anatase titanium dioxide, nitrogen-on-oxygen substitution adjacent to a nitrogen-on-oxygen substitution, charge +1, spin 1/2, about Cs symmetry, nucleus: O with 3 Ti at 1.93 to 1.95 Å, 3.08 Å from the atom with the most spin, mean of 2 alike by DFT-HSE06 (remark: this charge is never the stable one) → isotropic ¹⁷O hyperfine coupling a -1.70 MHz, axial ¹⁷O hyperfine coupling b (A∥ = a + 2b) -1.00 MHz, quadrupole coupling eQVzz/h of ¹⁷O -1.11 MHz, field-gradient asymmetry η 0.57, net spin on the atom (in its Voronoi cell) 0.007 electrons, net p spin on the atom (in its PAW sphere) 0.004 electrons
corundum (alumina), nitrogen-on-oxygen substitution adjacent to the copper interstitial, charge +2, spin 1, about C1 symmetry, nucleus: O with 4 Al at 1.90 to 2.09 Å and 1 Cu at 1.94 Å, 1.94 Å from the atom with the most spin, mean of 2 alike by PBEsol on HSE06 geometries → isotropic ¹⁷O hyperfine coupling a -17.5 MHz, axial ¹⁷O hyperfine coupling b (A∥ = a + 2b) -13.0 MHz, net spin on the atom (in its Voronoi cell) 0.150 electrons
hafnon (hafnium silicate), copper-on-hafnium substitution, charge -1, spin 1, about C2v symmetry, nucleus: O with 1 Si at 1.63 Å, 1 Cu at 1.99 Å and 1 Hf at 2.26 Å, 1.99 Å from the atom with the most spin, mean of 2 alike by DD-PBE0 on HSE06 geometries → isotropic ¹⁷O hyperfine coupling a -35.3 MHz, axial ¹⁷O hyperfine coupling b (A∥ = a + 2b) -9.46 MHz, quadrupole coupling eQVzz/h of ¹⁷O 4.67 MHz, net spin on the atom (in its Voronoi cell) 0.106 electrons
α-quartz GeO2 (P3121), Hf on Ge's site next to a vacancy of O, charge +1, spin 1/2, about C1 symmetry, nucleus: O with 2 Ge at 1.73 to 1.77 Å, 1.77 Å from the atom with the most spin by DFT-HSE06 (remark: this charge is never the stable one) → isotropic ¹⁷O hyperfine coupling a -105 MHz, axial ¹⁷O hyperfine coupling b (A∥ = a + 2b) -12.0 MHz, quadrupole coupling eQVzz/h of ¹⁷O -8.00 MHz, field-gradient asymmetry η 0.43, net spin on the atom (in its Voronoi cell) 0.080 electrons, net s spin on the atom (in its PAW sphere) 0.012 electrons
HfO2 (Pca21), Zr on Hf's site next to a vacancy of O, charge +1, spin 1/2, on the O site with 3 Hf at a mean 2.10 Å, about C1 symmetry, nucleus: O with 2 Hf at 2.05 to 2.15 Å and 1 Zr at 2.12 Å, 2.12 Å from the atom with the most spin by DFT-HSE06 (remark: the electron may be partly the host's own) → isotropic ¹⁷O hyperfine coupling a -9.04 MHz, axial ¹⁷O hyperfine coupling b (A∥ = a + 2b) -3.40 MHz, quadrupole coupling eQVzz/h of ¹⁷O 1.01 MHz, field-gradient asymmetry η 0.79, net spin on the atom (in its Voronoi cell) 0.047 electrons, net s spin on the atom (in its PAW sphere) 0.001 electrons
bixbyite In2O3 (Ia-3), Zn on In's site next to interstitial F, charge -1, spin 1/2, on the In site with 6 O at a mean 2.18 Å, about C1 symmetry, nucleus: O with 1 Zn at 2.01 Å and 2 In at 2.20 to 2.27 Å, with the most spin by PBEsol on HSE06 geometries → isotropic ¹⁷O hyperfine coupling a -33.0 MHz, axial ¹⁷O hyperfine coupling b (A∥ = a + 2b) -102 MHz, quadrupole coupling eQVzz/h of ¹⁷O -9.71 MHz, net spin on the atom (in its Voronoi cell) 0.683 electrons
HZO (Pc, No. 7), tungsten-on-hafnium substitution adjacent to the hydrogen interstitial, polar orthorhombic phase, Hf and Zr in alternate (001) planes, charge -1, spin 1, about C1 symmetry, nucleus: O with 1 W at 2.14 Å, 2 Zr at 2.14 to 2.23 Å and 1 Hf at 2.28 Å, 2.14 Å from the atom with the most spin by PBEsol on HSE06 geometries → isotropic ¹⁷O hyperfine coupling a -4.64 MHz, axial ¹⁷O hyperfine coupling b (A∥ = a + 2b) 3.03 MHz, quadrupole coupling eQVzz/h of ¹⁷O -1.56 MHz, net spin on the atom (in its Voronoi cell) 0.093 electrons
bixbyite yttrium oxide, fluorine-on-oxygen substitution adjacent to a zirconium-on-yttrium substitution, charge +1, spin 1/2, on the Y site with 6 O at a mean 2.28 Å, about C1 symmetry, nucleus: O with 1 Zr at 2.06 Å and 3 Y at 2.27 to 2.33 Å, 2.06 Å from the atom with the most spin by PBEsol on HSE06 geometries → isotropic ¹⁷O hyperfine coupling a -10.1 MHz, axial ¹⁷O hyperfine coupling b (A∥ = a + 2b) -5.43 MHz, quadrupole coupling eQVzz/h of ¹⁷O 1.07 MHz, net spin on the atom (in its Voronoi cell) 0.069 electrons
alpha-quartz SiO2 (P3221), Ge on Si's site next to Hf on Si's site, charge -1, spin 1/2, about C1 symmetry, nucleus: O with 1 Si at 1.61 Å, 1 Ge at 1.96 Å and 1 Hf at 2.55 Å, 1.96 Å from the atom with the most spin by DFT-HSE06 (remark: a lower, rearranged state exists) → isotropic ¹⁷O hyperfine coupling a -132 MHz, axial ¹⁷O hyperfine coupling b (A∥ = a + 2b) -24.1 MHz, quadrupole coupling eQVzz/h of ¹⁷O 3.98 MHz, field-gradient asymmetry η 0.78, net spin on the atom (in its Voronoi cell) 0.155 electrons, net s spin on the atom (in its PAW sphere) 0.015 electrons
m-zirconia, calcium-on-zirconium substitution, charge -1, spin 1/2, about C1 symmetry, nucleus: O with 3 Zr at 2.04 to 2.18 Å, 2.75 Å from the atom with the most spin by PBEsol on HSE06 geometries (remark: this charge is never the stable one) → isotropic ¹⁷O hyperfine coupling a -5.88 MHz, axial ¹⁷O hyperfine coupling b (A∥ = a + 2b) -13.4 MHz, quadrupole coupling eQVzz/h of ¹⁷O -1.50 MHz, net spin on the atom (in its Voronoi cell) 0.086 electrons
wurtzite ZnO (P63mc), Na on Zn's site next to Na on Zn's site, charge -1, spin 1/2, about Cs symmetry, nucleus: O with 3 Zn at 1.92 to 1.93 Å and 1 Na at 2.19 Å, 3.3 Å from the atom with the most spin by r²SCAN on HSE06 geometries (remark: in a test radical the isotropic part was over 25% off the all-electron value) → isotropic ¹⁷O hyperfine coupling a -5.48 MHz, axial ¹⁷O hyperfine coupling b (A∥ = a + 2b) -6.80 MHz
zircon (ZrSiO₄), phosphorus-on-silicon substitution, charge -2, spin 1/2, about C1 symmetry, nucleus: O with 1 P at 1.66 Å and 2 Zr at 2.10 to 2.22 Å, 1.66 Å from the atom with the most spin by DFT-HSE06 (remark: this charge is never the stable one) → isotropic ¹⁷O hyperfine coupling a -55.9 MHz, axial ¹⁷O hyperfine coupling b (A∥ = a + 2b) -15.1 MHz, quadrupole coupling eQVzz/h of ¹⁷O -3.14 MHz, field-gradient asymmetry η 0.49, net spin on the atom (in its Voronoi cell) 0.101 electrons, net s spin on the atom (in its PAW sphere) 0.006 electrons